Compound, Functional, Work of separation [J/m^2], Shortest film–substrate distance [Å], Interfacial dipole [eV]
P4mm PbTiO3(100) on P-3m1 Nd2O3(0001), r2SCAN+rVV10, 1.40, 1.85, -0.110